Simulation summary

At the r2SCAN level, GaYN₂ [Fdd2, no. 43] shows a ΔHf of -1.1 eV atom⁻¹.
At the strained cells' levels (r2SCAN, without spin-orbit coupling) level, cinnabar (mercuric sulfide) (temperature: 600, bands: hse06, carriers: electrons, doping: 19) shows an electron deformation potential of 1.4 eV.
At the Boltzmann equation in PET-MAD, on a structure that the potential relaxed and DFT didn't level, Bi₄In₃Ni₇Zr₆La [R3, no. 146] (temperature: 300) shows a Tr(κL)/3 at 300 K (BTE, ML interatomic potential) of 4.44 W/(m·K), a largest principal value of the lattice thermal conductivity tensor at 300 K (machine learning interatomic potential, phonon BTE) of 4.59 W/(m·K), a LTC in the most thermally resistive direction at 300 K from the phonon Boltzmann equation with MLIP force constants of 4.37 W/(m·K), a κL anisotropy (max/min) at 300 K from the phonon BTE with an ML potential of 1.05, a MLIP-BTE average κ_lat at 300 K with no isotope scattering of 4.46 W/(m·K) and an average phonon linewidth-to-frequency ratio at 300 K from the Boltzmann transport equation with a machine-learned interatomic potential of 0.91 %.
According to r2SCAN, Hf₂CTe [P6₃/mmc, no. 194] has an incompressibility of 150 GPa.
According to r2SCAN, aragonite-type neodymium borate has a highest Γ-point phonon frequency without LO–TO splitting of 1405 cm⁻¹, a wavenumber of the most intense Raman band above 50 cm⁻¹ of 190 cm⁻¹, a Raman scattering efficiency of the strongest peak above 50 cm⁻¹ of 40.7 10⁻⁹ per cm and steradian, an area of the most intense Raman band as a percentage of the total spectral area of 15 % and a differential Raman cross-section per unit volume summed over all non-LO lines above 50 cm⁻¹ of 279.3 10⁻⁹ per cm and steradian.
According to r2SCAN, LaYZnGaGeAsO2 [R3m] has a net spin moment of 0.0 Bohr magnetons per atom.
At the r2SCAN+D4 level, CdSb₂Se₂S₂ [R-3m, no. 166] shows a ΔHf of -0.4 eV atom⁻¹.
According to r2SCAN, Ge₁₈Si₅ [I-43m, no. 217] has a net spin moment of 0.0 Bohr magnetons per atom.